Calculated properties

Within PBEsol, YFe24Ni23 (Fmmm) is found to have an incompressibility of 196 GPa.